DFT results

β-Ga2O3 (C2/m), Mg on Ga's site, on the Ga site with 6 O neighbours at a mean 2.00 Å, net spin 1 μB at charge 0 and 0 μB at charge -1
functional: r2SCAN
remark: the host also self-traps holes; this level is far from its measurements; from an extrapolated curve; such barriers missed their lab check, and real ones can be far lower
classical hole-capture energy barrier from the crossing of the configuration-coordinate curves, initial charge -1: 0.02 eV
Marcus barrier for valence-band hole capture by the -1 charge state: 0.02 eV

β-Si$_3$N$_4$ (P6$_3$/m, hexagonal), Ge on the Si site, spin state with total moment 1 μB for defect charge -1 and 0 μB for defect charge -2
functional: HISS
remark: one charge is never the lowest (negative U); it has rearranged away from the named sites; one vibration describes it poorly; such barriers missed their lab check, and real ones can be far lower
classical thermal barrier for electron capture from the 1D configuration-coordinate model, starting charge state -1: 0.59 eV
Marcus barrier for electron capture in charge state -1: 0.00 eV
Marcus barrier for valence-band hole capture by the -2 charge state: 0.44 eV

alpha-quartz SiO2 (P3221), interstitial Ir, net spin 0 μB at charge -1 and 1 μB at charge -2, in a metastable form at charge -1
functional: DD-r2SCAN
remark: such barriers missed their lab check, and real ones can be far lower
classical thermal barrier for electron capture from the 1D configuration-coordinate model, starting charge state -1: 0.16 eV
Marcus barrier for electron capture in charge state -1: 0.26 eV

ZB GaAs, Ni on the Ga site, spin state with total moment 3 μB for defect charge 0 and 2 μB for defect charge -1
functional: HSE06
remark: a real capture probably passes through an excited state; such barriers missed their lab check, and real ones can be far lower
classical hole-capture energy barrier from the crossing of the configuration-coordinate curves, initial charge -1: 0.00 eV